[PBEsol] RbK2Cu3P2 in R-3m, +1.5% uniaxial strain along [11-20]: hole mass (harmonic mean over directions) = 0.743 m_e, energy relative to the unstrained cell = 0.498 meV/atom, uniaxial stress, positive in tension = 0.458 GPa
[PBEsol+D3] C₉H₅N in P1̄ (remark: doubtful): electron effective mass = 2.23 m_e